{"compound": "CuMnP2S6", "space_group": "C2", "method": "r²SCAN linear response, Monte Carlo", "Néel temperature by linear response [K]": 82}